## gas-phase ion-pair formation e⁻ + SiEt(OMe)3 → SiEt(OMe)2⁺ + OCH3⁻ + e⁻
ωB97M-V//ωB97X-D3(BJ) results
remark: not checked against measurements
0 K thermochemical threshold energy: 9.54 eV

## OH-terminated 4H-SiC(0001) (one OH per surface Si atom), band of the torsion of OH bonded to Si (mixed with the motion of the slab's own bonds; 7 modes per cell), 1.0 nm² cell
r²SCAN+rVV10 results
remark: an idealized termination; less sure, as it couples to atoms that were held
intensity-weighted mean harmonic frequency: 509 1/cm
harmonic wavenumber with deuterium substituted for hydrogen: 379 1/cm

## isolated neutral Ca–As atom pair, lowest electronic state found, spin-unrestricted
scalar-relativistic r²SCAN results
spin-squared expectation value ⟨S²⟩ at 0.5 Å: 3.76
spin-squared expectation value ⟨S²⟩ at 0.6 Å: 3.76
spin-squared expectation value ⟨S²⟩ at 0.7 Å: 3.76
spin-squared expectation value ⟨S²⟩ at 0.8 Å: 3.76
spin-squared expectation value ⟨S²⟩ at 0.9 Å: 0.75
spin-squared expectation value ⟨S²⟩ at 1 Å: 0.75

## monoclinic HfO2 [P21/c], Ti on Hf's site next to a vacancy of O, charge 0, spin 1, on the O site with 3 Hf at a mean 2.08 Å, about C1 symmetry, nucleus: Hf with 7 O at 2.06 to 2.26 Å, 3.33 Å from the atom with the most spin
DFT-HSE06 results
spin density integrated over the atom's Voronoi cell: 0.007 electrons
integrated d spin density inside the atomic PAW sphere: 0.006 electrons